DFT results

* low-density amorphous InGaZnO4 (4.75 g/cm³), O atom (bonded to 2 Ga and 1 Zn; 2.93 Å from the defect) at interstitial H (charge -1; as H on metal; nearest metals Ga at 1.6 Å, In at 2.3 Å, Zn at 2.7 Å, Ga at 3.0 Å and Ga at 3.0 Å): HSE06 on r2SCAN geometries (remark: such values missed their lab check; a learned potential made the glass; usually not the lowest form at this charge; includes a lasting rearrangement of the glass) ¹⁷O quadrupole coupling C_Q (eQV_zz/h) -5.79 MHz